Calculated properties

## step in which adsorbed NH<sub>3</sub> and adsorbed F react to give adsorbed NH<sub>2</sub> and adsorbed HF on Hf/N-terminated HfN(100)
r²SCAN+rVV10//rev-vdW-DF2 results
remark: the same calculation in rev-vdW-DF2 missed its lab check; freeing the products takes more than this barrier; the path's real top is probably higher; only an estimate, as no saddle converged; a reactant or product has no intact minimum
activation barrier from the separately adsorbed reactants: 1.74 eV

## InAlP<sub>2</sub> in space group P-4m2 doped to 1.4×10²¹ cm⁻³ with O on the P sublattice (6.25% of sites), ordered alloy, periodic array of neutral dopants, at the undoped r2SCAN lattice, no spin-orbit coupling
HSE06 on r²SCAN geometries results
remark: not checked against measurements; one dopant per cell can't show mixed charge states
number of free carriers per dopant in the host's bands: 0.00

## dimerized Ge(100) (2×1) with a monolayer of H, one on each dimer atom, C atom (in C4H10AlO; bonded to 3 H and C; one of 2 alike) of the adsorbed product of the step Ge-H* + AlMe2(OiPr) → Ge-AlMe(OiPr)* + CH4, coverage 0.78 per nm²
PBEsol ΔSCF on r²SCAN+rVV10 geometries results
remark: not checked against measurements; the product may have lower forms
core-level C 1s binding-energy shift (relative to C bonded to 3 H and C in gaseous AlMe2(OiPr)): -1.01 eV

## NiSi(010) (clean surface, Pnma indexing, b = shortest axis), surface Ni atom (bonded to 4 Si, and to Cl of the adsorbate; 0.2 Å above the adsorbate-free surface's top heavy atom) beside intact adsorbed GaCl3, coverage 0.89 per nm²
PBEsol ΔSCF on r²SCAN+rVV10 geometries results
remark: its lab check passed, but had no case like this; the thin slab distorts; the surface is metastable, as it has a lower form; partly dissociated, with a bond stretched by over 18%; at best metastable, as a reacted form is lower
core-level Ni 2p3/2 binding-energy shift (relative to the substrate's own line): -0.79 eV

## silicon, substitutional Au atom next to a substitutional S atom (Au<sub>Si</sub>–S<sub>Si</sub>), net spin 1 μB at charge 0 and 0 μB at charge -1
HSE06 results
remark: such barriers missed their lab check, and real ones can be far lower
classical capture barrier from the configuration-coordinate curves (electron capture at charge 0): 0.00 eV
Marcus capture barrier (electron capture at charge 0): 0.00 eV
Marcus capture barrier (hole capture at charge -1): 1.28 eV

## clean AlN(11-20), reaction AlCl3(g) → AlCl2* + Cl* (dissociative adsorption; AlCl2 goes to the N atom and Cl to the Al atom) at two bonded surface atoms (bare Al and bare N), 1.07 nm² cell
transition-state theory on HSE06-D3(BJ)//r²SCAN+rVV10 results
remark: r2SCAN+rVV10 missed its lab check on barriers
log10 of the rate of crossing the barrier in s⁻¹ (from the gas at 1 Torr, per free site, 1600 °C): 3.7
log10 of the rate constant of crossing the barrier in s⁻¹ (from the adsorbed state, 1100 °C): 2.1
log10 of the rate constant of crossing the barrier in s⁻¹ (from the adsorbed state, 1350 °C): 3.8
log10 of the rate constant of crossing the barrier in s⁻¹ (from the adsorbed state, 1600 °C): 5.0

## monoclinic Ni<sub>3</sub>Sn<sub>4</sub> (C2/m), Ni3Sn4-type structure, axes b < c < a, β = 105°, in tension along [100], other stresses relaxed
PBEsol results
remark: the same calculation in r2SCAN missed its lab check
ideal tensile strength (first peak of the true stress): 12.1 GPa

## tetragonal TiAlN<sub>2</sub> (I4<sub>1</sub>/amd), bound B–vacancy pair, with the vacancy on the Al site,, B next to 3 N, one Ti atom moved from its own site to a site of Al
r2SCAN results
remark: not checked against measurements; the lone vacancy reconstructs, with one Ti atom moved from its own site to a site of Al
binding energy of interstitial B to the vacancy (positive if they attract, without zero-point energy): 4.10 eV
binding energy of interstitial B to the vacancy (positive if they attract, with zero-point energy): 4.11 eV